According to HISS, trigonal CdGeTeO6 (P312, no. 149) has a theoretical Eg (direct) of 5.338 eV and a hole effective mass (harmonic mean over directions) of 1.023 mₑ.